Computed values

| formula | space group | system | functional | mean outward shift of the defect site's first shell of neighbours [Å] | largest shift of a host atom [Å] |
|---|---|---|---|---|---|
| Hf2O8SnZr | Pmmm | neutral hafnium vacancy defect (site 2 of 2), 24-atom cell | DFT-PBEsol | 0.164 | 0.464 |